Calculated properties

Crystal  Symmetry  Method  Result
LaTiPt2Zn  I-4m2, #119  r²SCAN  formation energy from the elements -0.93 eV per atom
HfTa4Fe5  P4/mmm, #123  r²SCAN  imaginary dielectric function ε2 (interband only) at 0.5 eV 38; imaginary dielectric function ε2 (interband only) at 0.75 eV 20; imaginary dielectric function ε2 (interband only) at 1 eV 21; imaginary dielectric function ε2 (interband only) at 1.25 eV 24; imaginary dielectric function ε2 (interband only) at 1.5 eV 25; imaginary dielectric function ε2 (interband only) at 2 eV 25